First-principles data

r²SCAN predicts that O12Ra4ReScW in R3m has an E_hull of 0.0 meV per atom, a cohesion energy of 5.99 eV/atom, a density ρ of 8.89 g cm⁻³ and a ΔHf (incl. SOC) of -2.855 eV/atom.

r²SCAN+U+rVV10 gives Cl5Mn2Tl in Cmcm a Vzz(Tl) of -7.17 ×10²¹ V/m², an EFG asymmetry (Tl) of 0.06, a Vzz(Mn) of 3.54 ×10²¹ V/m², an EFG asymmetry (Mn) of 0.40, a Mn NQCC (absolute value) of 28.3 MHz and a Mn NQR frequency ν_NQR (highest line) of 8.23 MHz.

r²SCAN gives Be2CdK2S4 in C2/m a conduction-band density-of-states effective mass of 4.0 mₑ, an effective conduction band density of states (300 K) of 2e+20 cm⁻³, a ΔE to next CB of 1.13 eV, a hole effective mass mp* of 0.88 mₑ, a m*_DOS,h of 2.1 mₑ and a NV (300 K) of 7.5e+19 cm⁻³.

r²SCAN predicts that PaCuGeO in P4/nmm has an average Bader volume of Pa of 18.1 Å^3, an average Bader volume of Cu of 13.2 Å^3, an average Bader volume of Ge of 19.3 Å^3 and an average Bader volume of O of 10.8 Å^3.